Relaxed structures from a DFT study of the reaction Sb2(g) → Sb2* (adsorption of a growth species) on clean GaAs(111)A-2×2

They can include metastable forms and reference structures, such as a clean host or a free molecule. Learned potentials proposed many of the starting structures, and made any amorphous part.

A slab (As48Ga45H9Sb2), relaxed in r2SCAN+rVV10 with the first 33 atoms held:
104
Lattice="13.834 0 0 6.917 11.9806 0 0 0 27.5" pbc="T T F"
H 6.917 0 6
H 3.458 1.997 6
H 10.375 1.997 6
H 13.834 3.994 6
H 3.459 5.99 6
H 10.376 5.99 6
H 6.917 7.987 6
H 10.376 9.984 6
H 17.293 9.984 6
As 0 0 7.53
As 6.917 0 7.53
As 3.458 1.997 7.53
As 10.375 1.997 7.53
As 6.917 3.994 7.53
As 13.834 3.994 7.53
As 3.459 5.99 7.53
As 10.376 5.99 7.53
As 6.917 7.987 7.53
As 13.834 7.987 7.53
As 10.376 9.984 7.53
As 17.293 9.984 7.53
Ga 2.306 0 8.345
Ga 9.223 0 8.345
Ga 5.764 1.997 8.345
Ga 12.681 1.997 8.345
Ga 2.306 3.994 8.345
Ga 9.223 3.994 8.345
Ga 5.764 5.99 8.345
Ga 12.681 5.99 8.345
Ga 9.223 7.987 8.345
Ga 16.14 7.987 8.345
Ga 5.764 9.984 8.345
Ga 12.681 9.984 8.345
As 2.365 0.012 10.805
As 5.731 1.944 10.792
As 12.664 2.054 10.807
As 9.284 3.996 10.792
As 16.115 3.997 10.758
As 12.641 5.945 10.805
As 5.748 6.018 10.788
As 9.232 8.01 10.758
As 16.192 7.98 10.791
As 5.744 9.935 10.791
As 12.64 10.027 10.807
As 16.145 11.972 10.76
Ga 11.559 0.004 11.544
Ga 8.064 2.007 11.532
Ga 4.598 3.982 11.536
Ga 8.087 5.997 11.536
Ga 14.968 9.96 11.544
Ga 1.152 1.984 11.605
Ga 14.962 6.009 11.57
Ga 11.54 7.982 11.606
Ga 8.066 10.014 11.57
Ga 4.622 7.969 11.687
Ga 4.612 0.004 11.755
Ga 11.524 3.995 11.755
As 8.065 2.006 13.974
As 4.547 3.977 13.972
As 8.117 6.038 13.972
As 14.973 5.98 14.027
As 8.086 9.991 14.027
As 14.995 9.977 13.995
As 18.447 11.97 13.995
As 1.211 2.023 14.074
As 4.635 7.946 14.096
As 11.477 7.95 14.074
As 4.613 0.008 14.193
As 11.52 3.996 14.193
Ga 6.881 4.056 14.624
Ga 0.014 0.025 14.803
Ga 13.806 7.987 14.804
Ga 17.305 9.961 14.804
Ga 6.975 0.005 14.855
Ga 10.343 1.948 14.855
Ga 17.267 5.958 14.904
Ga 6.958 7.993 14.904
Ga 13.857 3.987 14.955
Ga 10.369 9.96 14.956
Ga 3.501 2.034 15.078
Ga 10.322 5.972 15.078
As 6.827 4.148 16.998
As 0.048 0 17.318
As 6.882 0.152 17.345
As 10.261 2.103 17.345
As 13.81 7.945 17.318
As 17.174 10.189 17.264
As 14.103 4.023 17.448
As 17.123 5.763 17.395
Ga 5.634 6.217 17.355
As 7.199 8.02 17.395
Ga 16.275 7.98 17.412
As 10.215 9.766 17.448
Ga 5.703 9.863 17.412
Ga 2.576 0.077 17.539
Ga 12.673 2.106 17.505
Ga 12.479 5.794 17.539
Ga 12.591 10.045 17.505
As 3.355 2.326 17.56
As 10.142 6.244 17.56
Ga 5.778 2.257 18.161
Ga 8.991 4.112 18.161
Sb 8.966 0.444 18.983
Sb 7.638 2.745 20.14

A slab (As48Ga45H9Sb2), relaxed in r2SCAN+rVV10 with the first 33 atoms held:
104
Lattice="13.834 0 0 6.917 11.9806 0 0 0 27.5" pbc="T T F"
H 6.917 0 6
H 3.458 1.997 6
H 10.375 1.997 6
H 13.834 3.994 6
H 3.459 5.99 6
H 10.376 5.99 6
H 6.917 7.987 6
H 10.376 9.984 6
H 17.293 9.984 6
As 0 0 7.53
As 6.917 0 7.53
As 3.458 1.997 7.53
As 10.375 1.997 7.53
As 6.917 3.994 7.53
As 13.834 3.994 7.53
As 3.459 5.99 7.53
As 10.376 5.99 7.53
As 6.917 7.987 7.53
As 13.834 7.987 7.53
As 10.376 9.984 7.53
As 17.293 9.984 7.53
Ga 2.306 0 8.345
Ga 9.223 0 8.345
Ga 5.764 1.997 8.345
Ga 12.681 1.997 8.345
Ga 2.306 3.994 8.345
Ga 9.223 3.994 8.345
Ga 5.764 5.99 8.345
Ga 12.681 5.99 8.345
Ga 9.223 7.987 8.345
Ga 16.14 7.987 8.345
Ga 5.764 9.984 8.345
Ga 12.681 9.984 8.345
As 2.357 0.001 10.794
As 5.745 1.955 10.793
As 12.649 2.045 10.801
As 2.304 3.99 10.767
As 9.281 3.99 10.797
As 12.653 5.935 10.797
As 5.729 6.035 10.79
As 9.224 7.987 10.763
As 16.192 7.983 10.797
As 19.566 9.936 10.794
As 12.662 10.04 10.786
As 16.144 11.978 10.768
Ga 8.054 5.97 11.543
Ga 11.559 7.993 11.533
Ga 8.068 2.009 11.573
Ga 14.972 1.979 11.567
Ga 4.628 3.991 11.566
Ga 14.976 6.002 11.567
Ga 8.055 9.998 11.554
Ga 14.982 9.966 11.569
Ga 18.465 11.978 11.577
Ga 4.614 0.008 11.708
Ga 4.611 7.984 11.725
Ga 11.525 3.991 11.751
As 11.502 0.02 14.028
As 8.097 1.976 14.027
As 14.986 2.005 14.021
As 4.605 3.992 14.016
As 8.045 5.992 13.99
As 14.998 5.965 14.023
As 11.534 8.025 13.978
As 8.074 9.97 14.006
As 14.998 9.993 14.026
As 4.621 0.026 14.121
As 18.436 7.989 14.147
As 11.515 4.009 14.184
Ga 6.926 3.968 14.811
Ga 10.336 6.079 14.813
Ga 13.844 7.976 14.796
Ga 20.739 11.972 14.793
Ga 6.946 0 14.928
Ga 3.441 2.025 14.925
Ga 13.856 3.988 14.942
Ga 3.453 5.958 14.929
Ga 6.94 7.979 14.899
Ga 10.373 9.991 14.868
Ga 17.287 10.014 14.934
Ga 10.357 1.988 15.008
As 6.936 3.926 17.278
As 10.337 5.874 17.274
As 13.863 7.989 17.307
As 10.242 9.703 17.336
As 6.929 11.953 17.294
As 10.237 1.621 17.443
Ga 5.667 1.824 17.445
As 3.304 2.199 17.415
As 14.159 3.919 17.428
As 3.29 5.675 17.412
As 7.149 7.905 17.404
Ga 16.358 7.936 17.449
Ga 12.594 10.124 17.432
As 17.16 10.189 17.428
Ga 9.397 11.937 17.422
As 14.122 11.961 17.416
Ga 12.563 2.111 17.484
Ga 12.725 5.825 17.487
Ga 5.662 6.009 17.487
Ga 5.695 9.821 17.463
Ga 9.329 3.778 18.116
Sb 9.416 7.093 19.453
Sb 8.95 4.7 20.564

A slab (As48Ga45H9Sb2), relaxed in r2SCAN+rVV10 with the first 33 atoms held:
104
Lattice="13.834 0 0 6.917 11.9806 0 0 0 27.5" pbc="T T F"
H 6.917 0 6
H 3.458 1.997 6
H 10.375 1.997 6
H 13.834 3.994 6
H 3.459 5.99 6
H 10.376 5.99 6
H 6.917 7.987 6
H 10.376 9.984 6
H 17.293 9.984 6
As 0 0 7.53
As 6.917 0 7.53
As 3.458 1.997 7.53
As 10.375 1.997 7.53
As 6.917 3.994 7.53
As 13.834 3.994 7.53
As 3.459 5.99 7.53
As 10.376 5.99 7.53
As 6.917 7.987 7.53
As 13.834 7.987 7.53
As 10.376 9.984 7.53
As 17.293 9.984 7.53
Ga 2.306 0 8.345
Ga 9.223 0 8.345
Ga 5.764 1.997 8.345
Ga 12.681 1.997 8.345
Ga 2.306 3.994 8.345
Ga 9.223 3.994 8.345
Ga 5.764 5.99 8.345
Ga 12.681 5.99 8.345
Ga 9.223 7.987 8.345
Ga 16.14 7.987 8.345
Ga 5.764 9.984 8.345
Ga 12.681 9.984 8.345
As 2.358 0.005 10.797
As 9.224 0.002 10.763
As 5.729 1.951 10.79
As 12.654 2.052 10.797
As 9.281 3.998 10.797
As 16.138 3.998 10.767
As 12.648 5.942 10.801
As 5.746 6.031 10.792
As 9.227 7.991 10.768
As 16.191 7.987 10.794
As 5.745 9.928 10.787
As 12.65 10.031 10.793
Ga 8.053 2.018 11.542
Ga 18.476 11.974 11.533
Ga 14.976 1.985 11.567
Ga 4.628 3.995 11.566
Ga 8.068 5.979 11.574
Ga 14.971 6.008 11.567
Ga 11.548 7.989 11.577
Ga 8.064 10.002 11.569
Ga 14.973 9.97 11.554
Ga 4.61 0.001 11.725
Ga 4.615 7.978 11.707
Ga 11.525 3.995 11.751
As 8.045 1.995 13.99
As 14.998 2.022 14.023
As 4.604 3.995 14.016
As 8.097 6.012 14.027
As 14.986 5.983 14.021
As 11.502 7.967 14.028
As 8.081 9.975 14.026
As 14.991 9.998 14.005
As 18.451 11.943 13.978
As 4.621 7.961 14.121
As 11.519 11.978 14.147
As 11.515 3.978 14.184
Ga 0.01 0.011 14.796
Ga 10.335 1.908 14.814
Ga 6.926 4.019 14.812
Ga 13.822 7.996 14.793
Ga 6.94 0.008 14.899
Ga 3.453 2.028 14.929
Ga 13.857 3.999 14.942
Ga 17.274 5.962 14.925
Ga 6.946 7.987 14.928
Ga 10.369 9.953 14.935
Ga 17.291 9.975 14.867
Ga 10.358 5.998 15.008
As 0.028 0.003 17.307
As 10.334 2.114 17.275
As 6.935 4.066 17.278
As 13.845 8.019 17.294
As 17.161 10.266 17.335
Ga 2.523 0.051 17.449
As 7.148 0.087 17.404
As 3.292 2.312 17.411
As 14.158 4.071 17.428
As 17.137 5.79 17.415
Ga 5.665 6.165 17.445
As 10.237 6.367 17.443
As 7.204 8.01 17.416
Ga 16.314 8.032 17.423
As 10.241 9.778 17.429
Ga 19.511 9.845 17.432
Ga 5.663 1.981 17.488
Ga 12.723 2.165 17.487
Ga 12.563 5.877 17.484
Ga 12.611 10.148 17.462
Ga 9.328 4.209 18.117
Sb 9.412 0.893 19.452
Sb 8.946 3.285 20.564

A slab (As48Ga45H9Sb2), relaxed in r2SCAN+rVV10 with the first 33 atoms held:
104
Lattice="13.834 0 0 6.917 11.9806 0 0 0 27.5" pbc="T T F"
H 6.917 0 6
H 3.458 1.997 6
H 10.375 1.997 6
H 13.834 3.994 6
H 3.459 5.99 6
H 10.376 5.99 6
H 6.917 7.987 6
H 10.376 9.984 6
H 17.293 9.984 6
As 0 0 7.53
As 6.917 0 7.53
As 3.458 1.997 7.53
As 10.375 1.997 7.53
As 6.917 3.994 7.53
As 13.834 3.994 7.53
As 3.459 5.99 7.53
As 10.376 5.99 7.53
As 6.917 7.987 7.53
As 13.834 7.987 7.53
As 10.376 9.984 7.53
As 17.293 9.984 7.53
Ga 2.306 0 8.345
Ga 9.223 0 8.345
Ga 5.764 1.997 8.345
Ga 12.681 1.997 8.345
Ga 2.306 3.994 8.345
Ga 9.223 3.994 8.345
Ga 5.764 5.99 8.345
Ga 12.681 5.99 8.345
Ga 9.223 7.987 8.345
Ga 16.14 7.987 8.345
Ga 5.764 9.984 8.345
Ga 12.681 9.984 8.345
As 2.354 0.006 10.808
As 5.737 1.948 10.795
As 12.661 2.031 10.799
As 2.304 3.985 10.772
As 9.268 3.99 10.785
As 12.661 5.949 10.785
As 5.721 6.036 10.786
As 9.224 7.984 10.762
As 16.195 7.987 10.795
As 19.569 9.945 10.808
As 12.663 10.044 10.786
As 16.148 11.978 10.772
Ga 8.042 5.97 11.537
Ga 11.559 8.001 11.536
Ga 11.546 0.004 11.61
Ga 8.062 2.006 11.56
Ga 14.974 1.984 11.61
Ga 4.629 3.988 11.568
Ga 14.983 6.002 11.561
Ga 8.064 9.995 11.566
Ga 14.983 9.966 11.568
Ga 4.609 0.001 11.727
Ga 11.531 3.989 11.673
Ga 4.612 7.989 11.727
As 8.068 1.978 14.016
As 4.599 3.984 14.023
As 8.052 5.991 13.972
As 15.004 5.982 14.016
As 11.537 8.002 13.972
As 8.089 9.951 14.018
As 15.001 9.99 14.023
As 4.607 0.008 14.147
As 11.502 0.043 14.086
As 14.963 2.041 14.086
As 11.497 4.048 14.081
As 18.44 7.994 14.147
Ga 6.923 3.982 14.798
Ga 10.342 6.049 14.823
Ga 13.841 7.977 14.798
Ga 6.934 11.95 14.825
Ga 3.441 2.02 14.95
Ga 10.34 2.094 14.924
Ga 13.767 4.073 14.925
Ga 3.457 5.958 14.926
Ga 6.941 7.959 14.916
Ga 10.388 9.948 14.916
Ga 17.282 10.011 14.95
Ga 13.862 11.966 14.926
As 10.216 6.265 17.21
As 6.959 3.878 17.286
As 13.913 7.892 17.285
As 7.071 11.713 17.325
As 10.419 1.462 17.377
Ga 12.787 1.814 17.384
As 14.275 3.688 17.378
As 3.349 5.631 17.407
Ga 5.717 6.004 17.447
As 7.249 7.842 17.401
As 10.335 9.624 17.401
Ga 12.693 10.032 17.447
As 17.197 10.136 17.45
As 14.2 11.896 17.407
Ga 5.733 1.733 17.465
As 3.375 2.156 17.45
Ga 16.384 7.882 17.465
Ga 5.708 9.653 17.455
Ga 9.537 11.863 17.455
Ga 9.373 4.106 17.77
Ga 12.507 5.917 17.77
Sb 10.518 2.82 19.705
Sb 13.051 4.283 19.705

A slab (As48Ga45H9Sb2), relaxed in r2SCAN+rVV10 with the first 33 atoms held:
104
Lattice="13.834 0 0 6.917 11.9806 0 0 0 27.5" pbc="T T F"
H 6.917 0 6
H 3.458 1.997 6
H 10.375 1.997 6
H 13.834 3.994 6
H 3.459 5.99 6
H 10.376 5.99 6
H 6.917 7.987 6
H 10.376 9.984 6
H 17.293 9.984 6
As 0 0 7.53
As 6.917 0 7.53
As 3.458 1.997 7.53
As 10.375 1.997 7.53
As 6.917 3.994 7.53
As 13.834 3.994 7.53
As 3.459 5.99 7.53
As 10.376 5.99 7.53
As 6.917 7.987 7.53
As 13.834 7.987 7.53
As 10.376 9.984 7.53
As 17.293 9.984 7.53
Ga 2.306 0 8.345
Ga 9.223 0 8.345
Ga 5.764 1.997 8.345
Ga 12.681 1.997 8.345
Ga 2.306 3.994 8.345
Ga 9.223 3.994 8.345
Ga 5.764 5.99 8.345
Ga 12.681 5.99 8.345
Ga 9.223 7.987 8.345
Ga 16.14 7.987 8.345
Ga 5.764 9.984 8.345
Ga 12.681 9.984 8.345
As 2.361 0.005 10.798
As 5.746 1.959 10.801
As 12.66 2.033 10.794
As 2.31 3.99 10.781
As 9.282 3.983 10.791
As 12.661 5.934 10.791
As 5.697 6.037 10.774
As 9.227 7.98 10.762
As 16.182 7.985 10.801
As 19.566 9.938 10.798
As 12.674 10.065 10.774
As 16.141 11.975 10.781
Ga 8.017 5.957 11.485
Ga 11.584 8.016 11.486
Ga 8.062 9.998 11.547
Ga 11.547 0 11.587
Ga 1.143 1.981 11.587
Ga 8.067 2.011 11.588
Ga 4.635 3.989 11.598
Ga 14.976 6 11.588
Ga 14.979 9.961 11.598
Ga 4.614 0.014 11.724
Ga 11.538 3.976 11.726
Ga 18.433 7.992 11.724
As 7.994 5.974 13.914
As 11.581 8.045 13.914
As 11.505 0.026 14.044
As 14.976 2.03 14.044
As 8.079 9.968 14.002
As 4.623 0.028 14.147
As 8.1 1.974 14.05
As 4.637 3.993 14.067
As 11.523 4.002 14.142
As 14.992 5.953 14.051
As 18.415 7.991 14.148
As 14.974 9.961 14.067
Ga 10.314 6.097 14.543
Ga 6.931 7.967 14.833
Ga 10.386 9.962 14.833
Ga 6.919 11.978 14.789
Ga 3.436 2.031 14.938
Ga 6.968 3.965 14.902
Ga 13.833 7.929 14.903
Ga 17.275 10.021 14.938
Ga 10.366 2.009 15.017
Ga 13.829 4.008 15.018
Ga 3.446 5.955 14.95
Ga 13.87 11.974 14.95
As 10.376 5.989 16.909
As 7.076 7.894 17.332
As 10.376 9.8 17.331
As 6.943 11.936 17.299
As 7.261 0.006 17.433
As 3.345 2.24 17.434
As 7.049 3.955 17.419
As 17.115 5.695 17.433
As 13.801 7.853 17.419
As 17.139 10.203 17.434
Ga 2.482 0.011 17.469
As 10.264 1.732 17.469
Ga 5.723 1.854 17.498
Ga 12.617 2.106 17.511
As 14.118 3.957 17.47
Ga 5.653 5.96 17.494
Ga 16.283 7.951 17.498
Ga 19.501 9.836 17.47
Ga 12.763 10.064 17.494
Ga 9.604 4.006 18.104
Ga 12.478 5.665 18.106
Sb 9.554 7.411 18.929
Sb 10.848 5.167 20.267

A slab (As48Ga45H9Sb2), relaxed in r2SCAN+rVV10 with the first 33 atoms held:
104
Lattice="13.834 0 0 6.917 11.9806 0 0 0 27.5" pbc="T T F"
H 6.917 0 6
H 3.458 1.997 6
H 10.375 1.997 6
H 13.834 3.994 6
H 3.459 5.99 6
H 10.376 5.99 6
H 6.917 7.987 6
H 10.376 9.984 6
H 17.293 9.984 6
As 0 0 7.53
As 6.917 0 7.53
As 3.458 1.997 7.53
As 10.375 1.997 7.53
As 6.917 3.994 7.53
As 13.834 3.994 7.53
As 3.459 5.99 7.53
As 10.376 5.99 7.53
As 6.917 7.987 7.53
As 13.834 7.987 7.53
As 10.376 9.984 7.53
As 17.293 9.984 7.53
Ga 2.306 0 8.345
Ga 9.223 0 8.345
Ga 5.764 1.997 8.345
Ga 12.681 1.997 8.345
Ga 2.306 3.994 8.345
Ga 9.223 3.994 8.345
Ga 5.764 5.99 8.345
Ga 12.681 5.99 8.345
Ga 9.223 7.987 8.345
Ga 16.14 7.987 8.345
Ga 5.764 9.984 8.345
Ga 12.681 9.984 8.345
As 2.354 0.006 10.808
As 5.736 1.948 10.795
As 12.662 2.031 10.799
As 2.304 3.985 10.772
As 9.269 3.99 10.785
As 12.661 5.949 10.785
As 5.721 6.036 10.786
As 9.224 7.984 10.761
As 16.195 7.986 10.796
As 19.569 9.945 10.808
As 12.663 10.044 10.786
As 16.148 11.978 10.772
Ga 8.042 5.97 11.536
Ga 11.56 8.001 11.536
Ga 11.546 0.005 11.61
Ga 8.061 2.006 11.559
Ga 14.974 1.984 11.611
Ga 4.629 3.988 11.569
Ga 14.982 6.002 11.561
Ga 8.064 9.995 11.566
Ga 14.983 9.966 11.568
Ga 4.609 0 11.727
Ga 11.531 3.989 11.673
Ga 4.612 7.989 11.727
As 8.066 1.978 14.014
As 4.599 3.985 14.023
As 8.052 5.991 13.971
As 15.003 5.98 14.017
As 11.537 8.003 13.971
As 8.088 9.951 14.018
As 15.001 9.99 14.022
As 4.607 0.008 14.147
As 11.502 0.044 14.086
As 14.962 2.042 14.088
As 11.497 4.048 14.081
As 18.44 7.994 14.147
Ga 6.923 3.982 14.799
Ga 10.342 6.049 14.821
Ga 13.842 7.977 14.797
Ga 6.935 11.951 14.825
Ga 3.441 2.02 14.95
Ga 10.338 2.096 14.921
Ga 13.765 4.073 14.931
Ga 3.457 5.958 14.926
Ga 6.941 7.959 14.916
Ga 10.387 9.948 14.915
Ga 17.282 10.011 14.95
Ga 13.862 11.965 14.927
As 10.214 6.264 17.209
As 6.962 3.876 17.285
As 13.914 7.894 17.285
As 7.074 11.71 17.324
As 10.422 1.463 17.375
Ga 12.79 1.81 17.384
As 3.377 2.156 17.45
As 14.28 3.683 17.382
As 3.35 5.63 17.407
Ga 5.718 6.002 17.447
As 7.249 7.841 17.401
As 10.336 9.624 17.401
Ga 12.694 10.032 17.447
As 17.197 10.137 17.45
As 14.202 11.895 17.407
Ga 5.736 1.732 17.464
Ga 16.386 7.882 17.466
Ga 5.709 9.652 17.455
Ga 9.539 11.864 17.455
Ga 9.377 4.102 17.767
Ga 12.505 5.923 17.771
Sb 10.522 2.819 19.702
Sb 13.05 4.287 19.703

A slab (As48Ga45H9Sb2), relaxed in r2SCAN+rVV10 with the first 33 atoms held:
104
Lattice="13.834 0 0 6.917 11.9806 0 0 0 27.5" pbc="T T F"
H 6.917 0 6
H 3.458 1.997 6
H 10.375 1.997 6
H 13.834 3.994 6
H 3.459 5.99 6
H 10.376 5.99 6
H 6.917 7.987 6
H 10.376 9.984 6
H 17.293 9.984 6
As 0 0 7.53
As 6.917 0 7.53
As 3.458 1.997 7.53
As 10.375 1.997 7.53
As 6.917 3.994 7.53
As 13.834 3.994 7.53
As 3.459 5.99 7.53
As 10.376 5.99 7.53
As 6.917 7.987 7.53
As 13.834 7.987 7.53
As 10.376 9.984 7.53
As 17.293 9.984 7.53
Ga 2.306 0 8.345
Ga 9.223 0 8.345
Ga 5.764 1.997 8.345
Ga 12.681 1.997 8.345
Ga 2.306 3.994 8.345
Ga 9.223 3.994 8.345
Ga 5.764 5.99 8.345
Ga 12.681 5.99 8.345
Ga 9.223 7.987 8.345
Ga 16.14 7.987 8.345
Ga 5.764 9.984 8.345
Ga 12.681 9.984 8.345
As 2.357 0.001 10.795
As 5.733 1.953 10.795
As 12.653 2.045 10.794
As 9.276 3.999 10.795
As 16.135 3.997 10.767
As 12.655 5.947 10.795
As 5.735 6.041 10.797
As 9.223 7.993 10.767
As 16.195 7.986 10.795
As 5.738 9.935 10.795
As 12.653 10.032 10.794
As 16.146 11.969 10.759
Ga 8.067 2.002 11.528
Ga 11.552 -0.001 11.565
Ga 1.143 1.982 11.566
Ga 4.625 3.999 11.565
Ga 8.059 5.981 11.564
Ga 14.976 6.01 11.575
Ga 11.547 7.988 11.566
Ga 8.058 10.003 11.575
Ga 14.977 9.963 11.565
Ga 4.609 0.001 11.72
Ga 11.529 3.997 11.72
Ga 18.444 7.99 11.733
As 8.108 1.932 13.977
As 14.99 2.014 14.017
As 4.576 4.008 14.029
As 8.075 6.028 14.028
As 15.013 5.976 14.026
As 11.512 7.993 14.017
As 8.069 9.955 14.026
As 14.995 9.99 14.017
As 18.436 11.977 14.017
As 4.603 0.003 14.138
As 11.53 4.003 14.138
As 18.441 7.994 14.149
Ga 6.944 3.948 14.602
Ga 13.835 7.98 14.796
Ga 6.923 11.977 14.796
Ga 3.439 2.018 14.929
Ga 10.383 1.978 14.919
Ga 13.861 4.003 14.928
Ga 10.367 6.018 14.93
Ga 10.354 9.966 14.928
Ga 17.278 10.009 14.937
Ga 13.848 11.966 14.919
Ga 17.293 6 14.99
Ga 6.909 7.992 14.989
As 6.871 4.072 17.136
As 13.816 0.027 17.293
As 13.819 8.016 17.293
Ga 2.464 0.023 17.444
As 7.21 0.023 17.401
As 10.211 1.755 17.401
Ga 5.655 1.852 17.446
Ga 12.577 2.174 17.437
As 3.295 2.277 17.414
Ga 9.403 4.015 17.449
As 14.113 4.016 17.416
As 17.121 5.765 17.438
Ga 12.582 5.864 17.445
As 10.215 6.272 17.414
As 7.2 8.023 17.439
As 10.216 9.754 17.416
Ga 12.58 10.163 17.437
As 17.135 10.255 17.42
Ga 16.306 8.002 17.46
Ga 19.502 9.846 17.461
Ga 5.653 6.182 17.959
Sb 7.247 3.444 19.763
Sb 5.973 5.624 20.571

A slab (As48Ga45H9Sb2), relaxed in r2SCAN+rVV10 with the first 33 atoms held:
104
Lattice="13.834 0 0 6.917 11.9806 0 0 0 27.5" pbc="T T F"
H 6.917 0 6
H 3.458 1.997 6
H 10.375 1.997 6
H 13.834 3.994 6
H 3.459 5.99 6
H 10.376 5.99 6
H 6.917 7.987 6
H 10.376 9.984 6
H 17.293 9.984 6
As 0 0 7.53
As 6.917 0 7.53
As 3.458 1.997 7.53
As 10.375 1.997 7.53
As 6.917 3.994 7.53
As 13.834 3.994 7.53
As 3.459 5.99 7.53
As 10.376 5.99 7.53
As 6.917 7.987 7.53
As 13.834 7.987 7.53
As 10.376 9.984 7.53
As 17.293 9.984 7.53
Ga 2.306 0 8.345
Ga 9.223 0 8.345
Ga 5.764 1.997 8.345
Ga 12.681 1.997 8.345
Ga 2.306 3.994 8.345
Ga 9.223 3.994 8.345
Ga 5.764 5.99 8.345
Ga 12.681 5.99 8.345
Ga 9.223 7.987 8.345
Ga 16.14 7.987 8.345
Ga 5.764 9.984 8.345
Ga 12.681 9.984 8.345
As 2.36 0.002 10.795
As 5.738 1.952 10.794
As 12.655 2.042 10.794
As 9.278 3.995 10.795
As 16.135 3.996 10.762
As 12.657 5.944 10.794
As 5.739 6.036 10.796
As 9.224 7.99 10.765
As 16.196 7.987 10.794
As 19.571 9.939 10.793
As 12.656 10.029 10.795
As 16.144 11.978 10.762
Ga 11.548 -0.001 11.572
Ga 1.144 1.983 11.566
Ga 8.067 2.006 11.561
Ga 4.622 3.994 11.565
Ga 8.065 5.978 11.573
Ga 14.979 6.008 11.572
Ga 11.549 7.985 11.568
Ga 8.06 10.002 11.565
Ga 14.981 9.968 11.566
Ga 4.613 0 11.722
Ga 11.53 3.994 11.728
Ga 4.613 7.987 11.727
As 11.504 0.026 14.023
As 1.163 2.013 14.02
As 8.083 1.985 14.003
As 4.595 3.998 14.007
As 8.084 6.01 14.018
As 15.024 5.982 14.024
As 11.51 7.967 14.017
As 8.063 9.96 14.012
As 14.998 9.999 14.019
As 11.537 3.997 14.144
As 18.447 7.995 14.145
As 11.527 11.975 14.142
Ga 6.922 3.996 14.777
Ga 13.837 7.983 14.792
Ga 20.747 11.979 14.792
Ga 6.945 0.006 14.926
Ga 3.451 2.022 14.927
Ga 13.869 4.004 14.932
Ga 10.354 9.946 14.91
Ga 17.289 10.019 14.932
Ga 10.35 2.004 14.967
Ga 3.481 5.972 14.971
Ga 10.358 5.989 14.972
Ga 6.932 7.971 14.966
As 6.911 3.952 17.188
As 13.832 0.01 17.296
As 13.848 7.987 17.293
As 10.223 1.844 17.411
As 3.316 2.213 17.412
As 14.143 4.023 17.415
As 3.421 5.785 17.418
As 10.216 6.181 17.412
As 7.187 7.951 17.405
As 10.19 9.678 17.392
Ga 12.574 10.107 17.442
As 17.173 10.256 17.416
Ga 9.383 11.952 17.439
As 14.11 11.96 17.411
Ga 5.695 1.866 17.46
Ga 12.588 2.167 17.475
Ga 12.577 5.864 17.46
Ga 16.335 7.988 17.473
Ga 5.714 9.828 17.46
Ga 9.203 4.002 18.13
Ga 5.81 5.968 18.132
Sb 8.702 4.423 20.71
Sb 6.414 5.744 20.713
